{"formula": "wurtzite GaN", "sg": "P63mc", "case": "Al on Ga's site next to interstitial N, charge +3, C3v symmetry, atom: the defect's N, with 1 N and 1 Al as neighbours", "xc": "DFT-r2SCAN", "bond angle θ(N-N-Al) [°]": 180}